{"compound": "CaAl2C2", "space_group": "P-3m1", "method": "r2SCAN", "bulk modulus [GPa]": 132}
{"compound": "AgCd4Al(BF4)4F12", "space_group": "P-1", "method": "r2SCAN+rVV10", "density [g/cm³]": 4.27, "energy above competing phases [meV/atom]": 33, "cohesive energy [eV/atom]": 4.23}
{"compound": "Ca7Ag16CdTe16", "space_group": "P2/m", "method": "r2SCAN, without spin-orbit coupling, over all directions", "electron effective mass [electron masses]": 0.42}
{"compound": "AlGeS3", "space_group": "R-3", "method": "optB86b-vdW", "volume [Å³ per atom]": 19.9}
{"compound": "Ba2Sr2Ca2H7Cl4F", "space_group": "Pmm2", "method": "HSE06", "calculated least direct gap [eV]": 2.85, "calculated band gap with spin-orbit coupling [eV]": 2.81}
{"compound": "Na2Cd15Si8O32", "space_group": "P-1", "method": "r2SCAN", "shear modulus [GPa]": 36, "Young's modulus [GPa]": 96}
{"compound": "W9Al", "space_group": "P4/m", "method": "r2SCAN", "density [g/cm³]": 17.69, "cohesive energy [eV/atom]": 7.49, "states at Fermi level [per eV per atom]": 0.562}
{"compound": "Ba3Nb2O8", "space_group": "R-3", "method": "r2SCAN", "magnetic moment [μB per atom]": 0.00}
{"compound": "Ac2Ti3O9", "space_group": "P-3m1", "method": "r2SCAN", "density [g/cm³]": 6.82, "energy above competing phases [meV/atom]": 39, "cohesive energy [eV/atom]": 6.87}
{"compound": "BaSi2O5", "space_group": "Pnma", "system": "carriers: electrons", "method": "HSE06", "electron mass in HSE06, in the lightest direction [mₑ]": 0.47, "electron mass in HSE06, in the heaviest direction [mₑ]": 0.50, "assured density-of-states mass of the electrons in HSE06 [mₑ]": 0.48, "complexity factor of the electrons in HSE06": 1, "assured complexity factor of the electrons in HSE06": 1, "least vertical distance from the electrons' band to the next, near its edge, in HSE06 [eV]": 0.79}
{"compound": "SrHPO4", "space_group": "P2_12_12_1", "method": "HSE06", "calculated band gap [eV]": 7.10}
{"compound": "Cs4NiPtAs4", "space_group": "C2/m", "method": "HSE06", "calculated band gap [eV]": 1.51}
{"compound": "Li2RuAl", "space_group": "F-43m", "method": "r2SCAN", "formation energy [eV per atom]": -0.15}
{"compound": "Ti2Ru2Au2Al", "space_group": "I4/mmm", "method": "r2SCAN", "formation energy [eV per atom]": -0.67}
{"compound": "WO3", "space_group": "P6/m", "method": "r2SCAN+U", "mean surface energy of the equilibrium shape [J/m²]": 0.54, "share of the equilibrium shape on its main form of face [%]": 76, "flatness of the equilibrium shape": 1, "elongation of the equilibrium shape": 2.1, "sphericity of the equilibrium shape": 0.85, "formation energy of a 5 nm particle [eV per atom]": -2.121}
{"compound": "ScNbC2", "space_group": "R-3m", "method": "r2SCAN", "density [g/cm³]": 5.71, "energy above competing phases [meV/atom]": -39, "cohesive energy [eV/atom]": 7.17, "states at Fermi level [per eV per atom]": 0.13}